Calculated properties

Ac6AsP5 (C2/m, monoclinic) by r²SCAN+rVV10 → ΔE_f -1.75 eV per atom
Mn2Rh3Ga intermetallic (Cmmm, orthorhombic) by r2SCAN → ΔE_f -0.59 eV per atom
thallium indium vanadium bromide (TlInVBr6) (P-31c, trigonal) by r²SCAN+U+rVV10 → ΔE_f -1.04 eV per atom
Ba2Au4In3Bi intermetallic (P-4m2, tetragonal) by r2SCAN → ΔE_f -0.62 eV per atom